aqueous species MnF4(H2O)2⁻, octahedral, quintet by B3LYP-D4/C-PCM with no outer waters → bond length from Mn to F 1.857 Å, bond length from Mn to water 2.350 Å
[MnF2(H2O)4]⁺ in aqueous solution, octahedral, quintet by B3LYP-D4/C-PCM with no outer waters → bond length from Mn to F 1.792 Å, shortest bond length from Mn to water 2.126 Å, longest bond length from Mn to water 2.133 Å